DFT results

Compound, System, Functional, Remark, Result
B1 CaO with 1 substitutional Zn on the Ca sublattice per 16-formula-unit supercell, "stress-free, space group Im-3m", PBEsol, not checked against measurements; functionals give different space groups, "lowest Γ-point optical phonon frequency (32-atom cell, no LO-TO splitting) 27 1/cm; highest long-wavelength optical phonon frequency (32-atom cell, no longitudinal-transverse splitting) 474 1/cm"
perovskite (CaTiO3)_8 cell with Gd occupying 2 of the Ca positions and 1 more left vacant, "cell relaxed to zero stress, most favorable configuration found, in space group Pm", PBEsol, not checked against measurements, "lowest Γ-point optical phonon frequency (39-atom cell, no LO-TO splitting) 80 1/cm; highest long-wavelength optical phonon frequency (39-atom cell, no longitudinal-transverse splitting) 810 1/cm"
(101)-oriented TiO2/SiO2 superlattice in the rutile structure, "fully relaxed P21/c cell, repeat of 3 + 1 cation layers", PBEsol, not checked against measurements, "lowest Γ-point optical phonon frequency (48-atom cell, no LO-TO splitting) 61 1/cm; highest long-wavelength optical phonon frequency (48-atom cell, no longitudinal-transverse splitting) 828 1/cm"
rocksalt MgO with 2 substitutional B_Mg and 1 V_Mg per 16 f.u., "energetically lowest arrangement found, zero-stress geometry, Fmm2 (No. 42)", PBEsol, not checked against measurements, "lowest Γ-point optical phonon frequency (31-atom cell, no LO-TO splitting) 172 1/cm; highest long-wavelength optical phonon frequency (31-atom cell, no longitudinal-transverse splitting) 1253 1/cm"
"BaTiO3 (perovskite, 8 f.u. cell, 3 La in place of Ba, 3 Al in place of Ti)", "one SQS supercell relaxed to zero stress, Cm symmetry", PBEsol, not checked against measurements, "lowest Γ-point optical phonon frequency (40-atom cell, no LO-TO splitting) 44 1/cm; highest long-wavelength optical phonon frequency (40-atom cell, no longitudinal-transverse splitting) 796 1/cm"
layered perovskite Sr4Ti3O10 (Ruddlesden-Popper type) with Sn occupying 2 of the Ti sites in every 2 formula units, "space group P21/c, lowest-energy configuration sampled, fully relaxed at zero pressure", PBEsol, not checked against measurements; the Ruddlesden-Popper cell can't hold tilts that may lower it; functionals give different space groups, "lowest Γ-point optical phonon frequency (34-atom cell, no LO-TO splitting) 44 1/cm; highest long-wavelength optical phonon frequency (34-atom cell, no longitudinal-transverse splitting) 782 1/cm"
rutile TiO2 with 1 Ga_Ti and 1 Li_i per 16-f.u. cell, "space group Cm, lowest-energy configuration sampled, fully relaxed at zero pressure", PBEsol, not checked against measurements; the rutile cell can't hold a distortion that may lower it, "lowest Γ-point optical phonon frequency (49-atom cell, no LO-TO splitting) 77 1/cm; highest long-wavelength optical phonon frequency (49-atom cell, no longitudinal-transverse splitting) 812 1/cm"
perovskite SrTiO3 with 4 Bi for Sr and 4 Sc for Ti in 8 formula units, "one quasi-random cell, stress-free, space group Cc", PBEsol, not checked against measurements, "lowest Γ-point optical phonon frequency (40-atom cell, no LO-TO splitting) 50 1/cm; highest long-wavelength optical phonon frequency (40-atom cell, no longitudinal-transverse splitting) 780 1/cm"
perovskite SrZrO3 with 2 substitutional Ta_Zr and 1 V_Sr in 8 formula units, "lowest in energy of the arrangements tried, cell shape and volume relaxed, space group P1", PBEsol, not checked against measurements, "lowest Γ-point optical phonon frequency (39-atom cell, no LO-TO splitting) 67 1/cm; highest long-wavelength optical phonon frequency (39-atom cell, no longitudinal-transverse splitting) 828 1/cm"